gas-phase reaction SnCl(NMe2)3 → Sn(NMe2)3 + Cl / CCSD(T)//PBE0-D3(BJ) / DH_298 (bond dissociation enthalpy) 369.7 kJ/mol
gas-phase reaction MoCl3(NH2)2 → MoCl3(NH2) + NH2 / PBE0-D3(BJ) (remark: not checked against measurements) / DH_298 (bond dissociation enthalpy) 236.1 kJ/mol / molar reaction entropy Δ_rS_m at 298 K and 1 bar 189 J/(mol K)
gas-phase reaction WEtF5 → WF5 + Et / ωB97M-V//PBE0-D3(BJ) / DH_298 (bond dissociation enthalpy) 183.2 kJ/mol / Gibbs free energy of reaction at 298 K and 1 bar 123 kJ/mol / Gibbs free energy of reaction at 500 K and 1 bar 81 kJ/mol / Gibbs free energy of reaction at 700 K and 1 bar 41 kJ/mol
gas-phase reaction ZrEt4 → ZrEt3 + Et / CCSD(T)//PBE0-D3(BJ) (remark: not checked against measurements) / DH_298 (bond dissociation enthalpy) 292.8 kJ/mol
gas-phase reaction ZnH(hmds) → ZnH + hmds, hmds: bis(trimethylsilyl)amido / PBE0-D3(BJ) (remark: not checked against measurements) / DH_298 (bond dissociation enthalpy) 378.1 kJ/mol / molar reaction entropy Δ_rS_m at 298 K and 1 bar 177 J/(mol K)
the gas-phase reaction AlCl3(NH3) → AlCl3 + NH3 / PBE0-D3(BJ) (remark: this method missed its lab check) / DH_298 (bond dissociation enthalpy) 157.8 kJ/mol / molar reaction entropy Δ_rS_m at 298 K and 1 bar 137 J/(mol K)
the gas-phase reaction MoCl5(NH2Me) → MoCl5 + MeNH2 / r²SCAN-D4//PBE0-D3(BJ) (remark: this method missed its lab check) / DH_298 (bond dissociation enthalpy) 115.1 kJ/mol
gas-phase reaction NbF4(hmds) → NbF4 + hmds, hmds: bis(trimethylsilyl)amido / r²SCAN-D4//PBE0-D3(BJ) (remark: not checked against measurements) / DH_298 (bond dissociation enthalpy) 377.3 kJ/mol
the gas-phase reaction SnMe3(OtBu) → SnMe3 + OtBu / ωB97M(2)//PBE0-D3(BJ) (remark: not checked against measurements) / DH_298 (bond dissociation enthalpy) 356.8 kJ/mol
gas-phase reaction Ti(SiH3)Cl3 → TiCl3 + SiH3 / r²SCAN-D4//PBE0-D3(BJ) (remark: not checked against measurements) / DH_298 (bond dissociation enthalpy) 170.7 kJ/mol
gas-phase reaction SiCl3(iPr-amd) → SiCl3 + iPr-amd, iPr-amd: N,N'-diisopropylacetamidinato / CCSD(T)//PBE0-D3(BJ) (remark: not checked against measurements) / DH_298 (bond dissociation enthalpy) 418.6 kJ/mol
gas-phase reaction CaMe2 → CaMe + Me / CCSD(T)//PBE0-D3(BJ) (remark: not checked against measurements) / DH_298 (bond dissociation enthalpy) 209.2 kJ/mol
the gas-phase reaction Zr(CH2tBu)Cl3 → ZrCl3 + CH2tBu / ωB97M-V//PBE0-D3(BJ) (remark: not checked against measurements) / DH_298 (bond dissociation enthalpy) 281.6 kJ/mol / Gibbs free energy of reaction at 298 K and 1 bar 226 kJ/mol / Gibbs free energy of reaction at 500 K and 1 bar 187 kJ/mol / Gibbs free energy of reaction at 700 K and 1 bar 147 kJ/mol
gas-phase reaction TeH(OMe) → TeH + OMe / ωB97M-V//PBE0-D3(BJ) (remark: not checked against measurements; spin-orbit coupling is treated only roughly) / DH_298 (bond dissociation enthalpy) 191.1 kJ/mol / Gibbs free energy of reaction at 298 K and 1 bar 151 kJ/mol / Gibbs free energy of reaction at 500 K and 1 bar 123 kJ/mol / Gibbs free energy of reaction at 700 K and 1 bar 96 kJ/mol
gas-phase reaction ScCl3 → ScCl2 + Cl / PBE0-D3(BJ) (remark: not checked against measurements) / DH_298 (bond dissociation enthalpy) 492.3 kJ/mol / molar reaction entropy Δ_rS_m at 298 K and 1 bar 135 J/(mol K)
gas-phase reaction BBr3(py) → BBr3 + pyridine, py: pyridine / CCSD(T)//PBE0-D3(BJ) / DH_298 (bond dissociation enthalpy) 125.6 kJ/mol
gas-phase reaction MnCl2 → MnCl + Cl / ωB97M(2)//PBE0-D3(BJ) / DH_298 (bond dissociation enthalpy) 434.2 kJ/mol
gas-phase reaction TaCl4(NHtBu) → TaCl4 + NHtBu / ωB97M-V//PBE0-D3(BJ) (remark: not checked against measurements) / DH_298 (bond dissociation enthalpy) 318.8 kJ/mol / Gibbs free energy of reaction at 298 K and 1 bar 262 kJ/mol / Gibbs free energy of reaction at 500 K and 1 bar 222 kJ/mol / Gibbs free energy of reaction at 700 K and 1 bar 183 kJ/mol
the gas-phase reaction BCl3(NH2Me) → BCl3 + MeNH2 / ωB97M-V//PBE0-D3(BJ) (remark: this method missed its lab check) / DH_298 (bond dissociation enthalpy) 126.8 kJ/mol / Gibbs free energy of reaction at 298 K and 1 bar 78 kJ/mol / Gibbs free energy of reaction at 500 K and 1 bar 44 kJ/mol / Gibbs free energy of reaction at 700 K and 1 bar 12 kJ/mol
gas-phase reaction SbMe2(iBu) → SbMe2 + iBu / PBE0-D3(BJ) / DH_298 (bond dissociation enthalpy) 231.3 kJ/mol / molar reaction entropy Δ_rS_m at 298 K and 1 bar 189 J/(mol K)
the gas-phase reaction Zn(SiH3)Cl → Zn(SiH3) + Cl / PBE0-D3(BJ) / DH_298 (bond dissociation enthalpy) 441.3 kJ/mol / molar reaction entropy Δ_rS_m at 298 K and 1 bar 136 J/(mol K)
gas-phase reaction GeH2Me2 → GeHMe2 + H / ωB97M-V//PBE0-D3(BJ) / DH_298 (bond dissociation enthalpy) 354.2 kJ/mol / Gibbs free energy of reaction at 298 K and 1 bar 317 kJ/mol / Gibbs free energy of reaction at 500 K and 1 bar 291 kJ/mol / Gibbs free energy of reaction at 700 K and 1 bar 265 kJ/mol
gas-phase reaction SbH2I → SbH2 + I / PBE0-D3(BJ) / DH_298 (bond dissociation enthalpy) 211.2 kJ/mol / molar reaction entropy Δ_rS_m at 298 K and 1 bar 117 J/(mol K)
gas-phase reaction AsCl2(NiPr2) → AsCl2 + NiPr2 / ωB97M-V//PBE0-D3(BJ) (remark: not checked against measurements) / DH_298 (bond dissociation enthalpy) 244.7 kJ/mol / Gibbs free energy of reaction at 298 K and 1 bar 186 kJ/mol / Gibbs free energy of reaction at 500 K and 1 bar 145 kJ/mol / Gibbs free energy of reaction at 700 K and 1 bar 105 kJ/mol
the gas-phase reaction HfCl3(OiPr) → HfCl2(OiPr) + Cl / ωB97M(2)//PBE0-D3(BJ) (remark: not checked against measurements) / DH_298 (bond dissociation enthalpy) 510.0 kJ/mol
gas-phase reaction AlF3(thf) → AlF3 + THF, thf: tetrahydrofuran / PBE0-D3(BJ) (remark: this method missed its lab check) / DH_298 (bond dissociation enthalpy) 157.0 kJ/mol / molar reaction entropy Δ_rS_m at 298 K and 1 bar 148 J/(mol K)
gas-phase reaction BiMe2 → BiMe + Me / ωB97M(2)//PBE0-D3(BJ) (remark: not checked against measurements) / DH_298 (bond dissociation enthalpy) 170.6 kJ/mol
the gas-phase reaction MgCp(OSiMe3) → MgCp + OSiMe3 / CCSD(T)//PBE0-D3(BJ) (remark: not checked against measurements) / DH_298 (bond dissociation enthalpy) 496.1 kJ/mol
gas-phase reaction Al(NH2)(NMe2)2 → Al(NMe2)2 + NH2 / PBE0-D3(BJ) (remark: not checked against measurements) / DH_298 (bond dissociation enthalpy) 427.8 kJ/mol / molar reaction entropy Δ_rS_m at 298 K and 1 bar 162 J/(mol K)
gas-phase reaction Ir(C5Me5)(CO)2 → Ir(C5Me5)(CO) + CO / ωB97M-V//PBE0-D3(BJ) (remark: not checked against measurements; a ground state's spin is unsure) / DH_298 (bond dissociation enthalpy) 267.2 kJ/mol / Gibbs free energy of reaction at 298 K and 1 bar 214 kJ/mol / Gibbs free energy of reaction at 500 K and 1 bar 177 kJ/mol / Gibbs free energy of reaction at 700 K and 1 bar 140 kJ/mol
gas-phase reaction Mo(NtBu)2Br2 → Mo(NtBu)2Br + Br / ωB97M-V//PBE0-D3(BJ) / DH_298 (bond dissociation enthalpy) 332.4 kJ/mol / Gibbs free energy of reaction at 298 K and 1 bar 287 kJ/mol / Gibbs free energy of reaction at 500 K and 1 bar 255 kJ/mol / Gibbs free energy of reaction at 700 K and 1 bar 224 kJ/mol
the gas-phase reaction TiPh(OMe)3 → Ti(OMe)3 + Ph / CCSD(T)//PBE0-D3(BJ) (remark: not checked against measurements) / DH_298 (bond dissociation enthalpy) 290.5 kJ/mol